1. B2 Fe2 Y1 (I4/mmm, No. 139): DFT-r2SCAN field gradient Vzz (Y) -7.68 ×10²¹ V/m², field gradient's asymmetry (Y) 0.00, field gradient Vzz (Fe) -0.90 ×10²¹ V/m², field gradient's asymmetry (Fe) 0.00, field gradient Vzz (B) 0.83 ×10²¹ V/m², field gradient's asymmetry (B) 0.00
2. As2 Ni4 Y1 (P4₂/mnm, No. 136): DFT-r2SCAN field gradient Vzz (As) 6.96 ×10²¹ V/m², field gradient's asymmetry (As) 0.75, quadrupole coupling size (As) 52.4 MHz, highest NQR line (As) 28.6 MHz
3. As1 Cl6 K1 Rb1 (P312, No. 149): r2SCAN+rVV10 field gradient Vzz (Cl) 22.2 ×10²¹ V/m², field gradient's asymmetry (Cl) 0.09, quadrupole coupling size (Cl) 43.9 MHz, highest NQR line (Cl) 22.0 MHz
4. Ce4 N5 Na1 (C2/m, No. 12): DFT-r2SCAN field gradient Vzz (Na) -1.09 ×10²¹ V/m², field gradient's asymmetry (Na) 0.76, quadrupole coupling size (Na) 2.73 MHz, highest NQR line (Na) 1.49 MHz
5. Y10RuAg3 (P63/mmc): DFT-r2SCAN field gradient Vzz (Ru) 10.7 ×10²¹ V/m², field gradient's asymmetry (Ru) 0.00, quadrupole coupling size (Ru) 119 MHz, highest NQR line (Ru) 35.7 MHz, field gradient Vzz (Ag) 5.93 ×10²¹ V/m², field gradient's asymmetry (Ag) 0.77
6. Ba3 Ga1 In3 (C2/m, No. 12): DFT-r2SCAN field gradient Vzz (Ga) 2.87 ×10²¹ V/m², field gradient's asymmetry (Ga) 0.72, quadrupole coupling size (Ga) 11.8 MHz, highest NQR line (Ga) 6.41 MHz
7. Ba1 Ca5 Sr1 (C2/c, No. 15): DFT-r2SCAN field gradient Vzz (Ba) -3.25 ×10²¹ V/m², field gradient's asymmetry (Ba) 0.40, quadrupole coupling size (Ba) 18.5 MHz, highest NQR line (Ba) 9.52 MHz, field gradient Vzz (Sr) 0.85 ×10²¹ V/m², field gradient's asymmetry (Sr) 0.49
8. F10 Fr1 Lu3 (P3m1, No. 156): DFT-r2SCAN field gradient Vzz (Fr) -7.12 ×10²¹ V/m², field gradient's asymmetry (Fr) 0.00, field gradient Vzz (Lu) -2.25 ×10²¹ V/m², field gradient's asymmetry (Lu) 0.57, quadrupole coupling size (Lu) 189 MHz, highest NQR line (Lu) 39.2 MHz
9. CsMgInCl6 (P312): r2SCAN+rVV10 field gradient Vzz (Cs) -7.60 ×10²¹ V/m², field gradient's asymmetry (Cs) 0.00, quadrupole coupling size (Cs) 0.630 MHz, highest NQR line (Cs) 0.135 MHz, field gradient Vzz (Mg) 0.011 ×10²¹ V/m², field gradient's asymmetry (Mg) 0.00
10. HfZrTiNiPd3As4 (Pm): DFT-r2SCAN field gradient Vzz (Hf) -7.23 ×10²¹ V/m², field gradient's asymmetry (Hf) 0.16, quadrupole coupling size (Hf) 590 MHz, highest NQR line (Hf) 126 MHz, field gradient Vzz (Zr) 4.69 ×10²¹ V/m², field gradient's asymmetry (Zr) 0.48
11. La4 S2 Se1 Si1 (P2/m, No. 10): r2SCAN+rVV10 field gradient Vzz (Si) 0.18 ×10²¹ V/m², field gradient's asymmetry (Si) 0.02, field gradient Vzz (Se) -2.41 ×10²¹ V/m², field gradient's asymmetry (Se) 0.58
12. As4 Pd4 V1 Zr2 (Pm, No. 6): DFT-r2SCAN field gradient Vzz (V) -0.88 ×10²¹ V/m², field gradient's asymmetry (V) 0.53, quadrupole coupling size (V) 1.11 MHz, highest NQR line (V) 0.231 MHz